First-principles data

At the PBEsol on HSE06 geometries level, the Ti-O pair ($\mathrm{Ti_{Hf}}$–$\mathrm{O_{i}}$) in m-HfO$_{2}$ (charge -1, spin 1/2, about C1 symmetry, nucleus: Hf with 8 O at 2.05 to 2.33 Å, 2.12 Å from the atom with the most spin) (remark: this charge is never the stable one) shows a ∫(ρ↑ − ρ↓) dV over the atom's Voronoi cell of -0.010 electrons.